Calculations on Be$_4$Se$_3$O (P$\bar{4}$3m, no. 215) (uniaxially strained by +1% along [110]) with PBEsol yield a static dielectric constant of 9.9.

Calculations on Sr$_4$S$_3$Se (Pm$\bar{3}$m, no. 221) with PBEsol yield a static dielectric constant of 11.8.

Calculations on Sr2SnSiO6 (P21) with PBEsol yield a static dielectric constant of 10.4.

Calculations on NaAg2BiBr6 (R3) with PBEsol yield a static dielectric constant of 12.5.